Calculated properties

* ordered BeZn₂Se₂S₀.₅Te₀.₅ (P1): SCAN+rVV10 reciprocal of the direction-averaged inverse hole effective mass 0.375 m_0
* ordered LaZn₀.₅Hg₂.₅Si (Amm2): r2SCAN mean atomic volume 22.8 Å³/atom